[PBE+D3(BJ)] SnSSe [P2/m]: average spacing between adjacent layers = 5.929 Å
[PBE+D3(BJ)] MoWSe4 [C2/m]: average spacing between adjacent layers = 6.378 Å
[PBE+D3(BJ)] YCl3 [C2/m]: average spacing between adjacent layers = 5.882 Å
[PBE+D3(BJ)] W2SSe3 [P2/m]: average spacing between adjacent layers = 6.329 Å
[PBE+D3(BJ)] TiSnSe4 [P2/m]: average spacing between adjacent layers = 5.798 Å
[PBE+D3(BJ)] SnPtS4 [C2/m]: average spacing between adjacent layers = 5.405 Å
[rVV10] AuH4CoO4 [P-1], sheet, 2 layers (remark: doubtful: the cells may differ in a second way, such as a distortion that only some of them made, so their differences needn't come from the stated change): average spacing between adjacent layers = 4.851 Å
[r²SCAN+D3(BJ)] TaMoSe4 [Cm]: average spacing between adjacent layers = 6.369 Å
[PBE+D3(BJ)] SnNbVS6 [Cm]: average spacing between adjacent layers = 5.585 Å
[PBE+D3(BJ)] ZrPtSe2Te2 [Pm]: average spacing between adjacent layers = 5.873 Å
[PBE+D3(BJ)] In6Se5S [Cm]: average spacing between adjacent layers = 8.269 Å
[PBE+D3(BJ)] TiSn2S6 [C2/m]: average spacing between adjacent layers = 5.707 Å
[rev-vdW-DF2] Ge2SSe [P2_1/m]: average spacing between adjacent layers = 5.376 Å
[PBE+D3(BJ)] InGaSe2 [Pm]: average spacing between adjacent layers = 8.150 Å
[PBE+D3(BJ)] In5GaSe5S [Cm]: average spacing between adjacent layers = 8.224 Å
[PBE+D3(BJ)] BiSbSeTe2 [C2/m]: average spacing between adjacent layers = 9.805 Å